a-(BaO)0.485(Al2O3)0.212(HfO2)0.303
functional: r2SCAN+rVV10
remark: a learned potential made the glass
Cahill-Pohl minimum thermal conductivity at 300 K: 0.69 W/(m K)
Cahill-Pohl minimum thermal conductivity at high temperature: 0.74 W/(m K)
longitudinal speed of sound: 4.20 km/s
transverse speed of sound: 2.21 km/s

a-(Al2O3)0.538(MgO)0.462
functional: r2SCAN+rVV10
remark: a learned potential made the glass
Cahill-Pohl minimum thermal conductivity at 300 K: 1.4 W/(m K)
Cahill-Pohl minimum thermal conductivity at high temperature: 1.8 W/(m K)
longitudinal speed of sound: 7.84 km/s
transverse speed of sound: 4.23 km/s

amorphous Mg36Al35Hf29 oxide
functional: r2SCAN+rVV10
remark: a learned potential made the glass
Cahill-Pohl minimum thermal conductivity at 300 K: 1.1 W/(m K)
Cahill-Pohl minimum thermal conductivity at high temperature: 1.4 W/(m K)
longitudinal speed of sound: 5.95 km/s
transverse speed of sound: 3.22 km/s

a-In19Ge13Sb19Se49 (at.%)
functional: r2SCAN+rVV10
remark: a learned potential made the glass; its conductivities tend to be high
Cahill-Pohl minimum thermal conductivity at 300 K: 0.32 W/(m K)
Cahill-Pohl minimum thermal conductivity at high temperature: 0.33 W/(m K)
longitudinal speed of sound: 2.63 km/s
transverse speed of sound: 1.44 km/s

a-Si0.59Al0.3Zr0.11O1.044N0.538
functional: r2SCAN+rVV10
remark: a learned potential made the glass
Cahill-Pohl minimum thermal conductivity at 300 K: 1.3 W/(m K)
Cahill-Pohl minimum thermal conductivity at high temperature: 1.7 W/(m K)
longitudinal speed of sound: 7.63 km/s
transverse speed of sound: 4.30 km/s

a-Si0.56Al0.37Zr0.07O1.656N0.106
functional: r2SCAN+rVV10
remark: a learned potential made the glass
Cahill-Pohl minimum thermal conductivity at 300 K: 1.2 W/(m K)
Cahill-Pohl minimum thermal conductivity at high temperature: 1.4 W/(m K)
longitudinal speed of sound: 6.43 km/s
transverse speed of sound: 3.78 km/s

a-Ge50As17Te9Se24 (at.%)
functional: r2SCAN+rVV10
remark: a learned potential made the glass; its conductivities tend to be high
Cahill-Pohl minimum thermal conductivity at 300 K: 0.39 W/(m K)
Cahill-Pohl minimum thermal conductivity at high temperature: 0.41 W/(m K)
longitudinal speed of sound: 3.06 km/s
transverse speed of sound: 1.71 km/s

a-(TiO2)0.693(Al2O3)0.307
functional: r2SCAN+rVV10
remark: a learned potential made the glass
Cahill-Pohl minimum thermal conductivity at 300 K: 1.3 W/(m K)
Cahill-Pohl minimum thermal conductivity at high temperature: 1.7 W/(m K)
longitudinal speed of sound: 7.18 km/s
transverse speed of sound: 3.83 km/s